DFT results

rev-vdW-DF2 gives Al(CH3)3 adsorbed on Al-terminated Al3Ta(110) precovered with 8.6 Cl per nm² (1.4 nm² cell) (remark: the surface itself rearranges; the layer rearranges into a lower form than its reference; the layer has a lower arrangement that the search missed; may include a further rebuilding of the surface) an adsorbate Al–C bond length of 1.98 Å. rev-vdW-DF2 gives Al(Me-amd)I2 on the Al-terminated Ni2Al3(10-11) surface (Me-amd: N,N'-dimethylacetamidinate) (remark: an adsorbate has partly split; some starts fell apart, so it may be short-lived) an adsorbate Al–C bond length of 2.54 Å, a C–C bond length in the adsorbate of 1.52 Å and a maximum Al–I bond distance in the adsorbate of 3.06 Å.